DFT results

La4SbO4I (P2/m), (11-1) surface by r²SCAN+D4 -> surface formation energy 0.51 J m-2
GeTaSe4 (P2/c, No. 13) by r²SCAN+rVV10 -> ρ 6.09 g/cm^3, formation energy with respect to competing phases 31 meV per atom, cohesion energy 4.46 eV per atom, electronic DOS g(E_F) 0.15 per eV per atom
Mg2Ga2O5 (Pmma, No. 51) by r2SCAN -> ρ 4.97 g/cm^3, formation energy with respect to competing phases 33 meV per atom, cohesion energy 5.08 eV per atom
FeAl3 (P4/mmm, No. 123), double counting: fixed, bands: r2scan, kelvin: 600 by r²SCAN+DMFT at 600 K with a fixed double counting, paramagnetic -> DMFT spectral gap in the paramagnetic state 0.0 eV, long-lived local magnetic moment (DMFT) 0.40 μ_B, largest DMFT instantaneous local moment m_inst along the spin quantisation axis 1.65 μ_B